Compound, Symmetry, Theory, Formation energy [eV per atom]
Re3 Ta5, P4/mmm, PET-OMat-S (machine-learned potential), -0.37
Ag2 Cr2 S6 Sn1, C2/c, r²SCAN, -0.65
V6WMo, P4/mmm, SevenNet-l3i5 (machine-learned potential), -0.07
Hf2 Si3 Ti2, C2/m, GGA-PBEsol, -0.63